HSE06+SOC gives CB electrons in Ca5Ga2As6 in Pbam a thermopower at 600 K for a doping level of 1e+18 cm⁻³ of -523 μV/K, a thermopower at 600 K for a doping level of 1e+19 cm⁻³ of -336 μV/K, a thermopower at 600 K for a doping level of 1e+20 cm⁻³ of -153 μV/K and a thermopower at 600 K for a doping level of 1e+21 cm⁻³ of -25 μV/K. r2SCAN+SOC predicts that CB electrons in CaAg2S2 in P-3m1 has a thermopower at 600 K for a doping level of 1e+18 cm⁻³ of -388 μV/K, a thermopower at 600 K for a doping level of 1e+19 cm⁻³ of -201 μV/K and a thermopower at 600 K for a doping level of 1e+20 cm⁻³ of -68 μV/K.